DFT results

compound; space group; case; theory; DOS near E_F (about ±0.4 eV) [states/eV per atom]
triclinic CaSc2Zr3N6; P-1, triclinic; neutral H interstitial (H(i)), 36-atom cell; r²SCAN; 0.175
Zr3SSe4Te; P3m1; -; r²SCAN; 0.154
tetragonal CaAu2Ge2; I4/mmm, tetragonal; Al on the Ge site (AlGe), 1 in 10; AM05; 0.342
Rb2TcCl6; Fm-3m; neutral Rb vacancy, 36-atom cell; HLE17; 0.923